An atomically thin sheet of TaPtSe3Te (Cm) (3 monolayers) was studied in rev-vdW-DF2 (remark: doubtful), where its work function equals 4.36 eV.

The (100) facet of TiCo4Ge6 (I-42m) (t_film = 9.1 Å) was studied in r²SCAN, where its work function equals 4.52 eV.

Within GGA-PBEsol, the (110) facet of GaBi2 (I4/mmm) (t_film = 13.2 Å) is found to have a work function of 4.03 eV.

Within HSE, the (010) facet of Zr2O (Pnnm) (t_film = 8.5 Å) is found to have a work function of 3.74 eV.

The (100) facet of Au8Ga3Sn2 (C2/m) (t_film = 13.4 Å) was studied in BEEF-vdW, where its work function equals 4.67 eV.

The (110) facet of Au5Zn2Al2 (C2/m) (t_film = 8.2 Å) was studied in TM, where its work function equals 4.60 eV.

Within GGA-PBEsol, the (11-20) facet of FeCN2 (P63/mmc) (t_film = 7.6 Å) (remark: not the ground state) is found to have a work function of 4.49 eV.

The (110) surface of MgTiIrGa (F-43m) (15.3 Å film) was studied in GGA-PBEsol, where its work function equals 4.05 eV.

The (11-20) facet of Y4PdCu2Zn (R-3m) (t_film = 4.9 Å) was studied in r²SCAN, where its work function equals 3.16 eV.

The (101) facet of SrCa2Au3 (P4/mmm) (t_film = 6.9 Å) was studied in r²SCAN, where its work function equals 3.09 eV.

The (110) surface of IrPtNi3Al5 (P4mm) (4.1 Å film) was studied in HSE, where its work function equals 4.90 eV.

Within MS-B86bl, a film with its surfaces parallel to the (100) planes of Mg4PdAl (ca. 10 Å thick, outermost magnesium exchanged for cadmium) is found to have a work function of 4.02 eV.